[r2SCAN on r2SCAN+rVV10 geometries] β-Si3N4(0001) with 6.0 NH2 and 6.0 NH per nm², C atom (in C5H4F3O2, which has no bond to the surface; bonded to 3 H and C) of reacted trifluoroacetylacetone (enol) (split into C5H4F3O2 (with no bond to the surface) and H (on N)), coverage 0.67 per nm² (remark: other products may be lower): ground-state Bader charge of C = 0.06 e, Bader charge on C in the core-hole state, including the charge of the hole = -1.08 e, extra electrons in the adsorbate's Bader volumes with the core hole relative to the ground state (overestimate of charge transfer) = 0.06
[r2SCAN on r2SCAN+rVV10 geometries] α-cristobalite SiO2(101) with 4.9 Q³ silanols/nm², C atom (in C8H17CoN2; bonded to 3 H and C; C-C 1.50 Å) of the adsorbed product of the step O-H* + Co(iPr-amd)2 → O-Co(iPr-amd)* + HiPr-amd (iPr-amd = N,N'-diisopropylacetamidinato), areal coverage of 0.61 per square nanometer (remark: the product may have lower forms): ground-state Bader charge of C = 0.02 e, Bader charge on C in the core-hole state, including the charge of the hole = -1.11 e, extra electrons in the adsorbate's Bader volumes with the core hole relative to the ground state (overestimate of charge transfer) = 0.12
[r2SCAN on r2SCAN+rVV10 geometries] bare Cu(111), C atom (bonded to 3 H and O; one of 4 alike) of intact adsorbed Ti(OMe)4, coverage 1.14 per nm² (remark: the hole is probably overscreened in this small cell; a charge-transfer final state, so the main line may lie higher): Bader charge on C in the core-hole state, including the charge of the hole = -0.59 e, extra electrons in the adsorbate's Bader volumes with the core hole relative to the ground state (overestimate of charge transfer) = 0.69
[r2SCAN on r2SCAN+rVV10 geometries] hydroxylated m-HfO2(001) slab with 7.6 bridge-bonded OH per nm² of surface, C atom (bonded to 2 H, O and C) of intact adsorbed EtOH, areal coverage of 0.95 per square nanometer: ground-state Bader charge of C = 0.40 e, Bader charge on C in the core-hole state, including the charge of the hole = -0.58 e, extra electrons in the adsorbate's Bader volumes with the core hole relative to the ground state (overestimate of charge transfer) = 0.12